Simulation summary

1. Os2Ir in C2/m, on the lattice of Fe2Ir: DFT (r2SCAN) theoretical band gap 0.00 eV